According to ωB97X-D3(BJ), the transition state of the gas-phase silylation Ru(acac)2(CO)2 + Si2H6 → Ru(SiH3)(acac)(CO)2 + SiH3OC(CH3)(CHC(CH3)(O)) (singlet path; acac: acetylacetonate) has an absolute value of the imaginary frequency of 49 cm-1, a bond length d_Ru–Si of the additional bond between the two reacting species of 2.47 Å, a Mayer bond order of the extra ruthenium–silicon bond connecting the two reactant fragments of 0.65 and a sum of Hirshfeld charges on the atoms of the first reactant of 0.06 e.

According to ωB97X-D3(BJ), the transition state of the gas-phase protolysis IrCp(CO)2 + HCl → IrCl(CO)2 + CpH (singlet path) has an absolute value of the imaginary frequency of 1290 cm-1 and a sum of Hirshfeld charges on the atoms of the first reactant of 0.40 e.

According to ωB97X-D3(BJ), the transition state of the gas-phase oxygen transfer Ru(tmm)(CO)2 + N2O → RuO(tmm)(CO)2 + N2 (triplet path; tmm: trimethylenemethane) has an absolute value of the imaginary frequency of 198 cm-1, a bond length d_Ru–N of the additional bond between the two reacting species of 2.34 Å, a Mayer bond order of the extra ruthenium–nitrogen bond connecting the two reactant fragments of 0.18, a sum of Hirshfeld charges on the atoms of the first reactant of 0.34 e and an integrated spin density on the atoms of reactant 1 of 0.72.

According to ωB97X-D3(BJ), the transition state of the gas-phase ligand exchange SiH3N(CH3)2 + Zn(C2H5)2 → SiH3CH2CH3 + Zn(N(CH3)2)(C2H5) (singlet PES) has an absolute value of the imaginary frequency of 253 cm-1, a bond length d_Si–Zn of the additional bond between the two reacting species of 2.59 Å, a Mayer bond order of the extra silicon–zinc bond connecting the two reactant fragments of 0.20 and a sum of Hirshfeld charges on the atoms of the first reactant of -0.10 e.